Calculated properties

SnIn2Y(111) slab (space group No. 123)
functional: RPBE
remark: on (111), C nearest to In, O to In and Y
energy of CO2's fragments side by side in RPBE: 0.21 eV

PtPb2 (space group I4/mcm), (100) surface
functional: RPBE
adsorption energy of O by RPBE: 0.88 eV
adsorption energy of C by RPBE: 3.48 eV
adsorption energy of C less that of O by RPBE: 2.599 eV

β-LiVO5As
functional: r²SCAN+U
bulk modulus: 96 GPa

NiCoSi (space group No. 62)
functional: r²SCAN
remark: the magnetic order is undecided
net moment: 0.00 μB per atom

stannite-type SnHgCu2Te4(102) slab
functional: r²SCAN
adsorption energy of NH3 by r2SCAN: -1.05 eV

rhombohedral C60 polymer (C), substitutional iron (Fe_C)
functional: r²SCAN+rVV10, against HSE06's band edges
defect's donor level, below the conduction-band bottom: 0.68 eV
defect's deepest level, from the nearer band edge: 0.64 eV
peak of the defect's emission: 0.55 eV
defect's classical barrier to capture: 0.58 eV

Mn2GaC MAX phase (space group P63/mmc), (0001) surface
functional: RPBE
adsorption energy of H by RPBE: -0.74 eV
adsorption energy of N by RPBE: -0.66 eV
adsorption energy of H less that of N by RPBE: -0.08 eV

NaYS2O8 (space group No. 82)
functional: r²SCAN
energy of formation: -2.19 eV per atom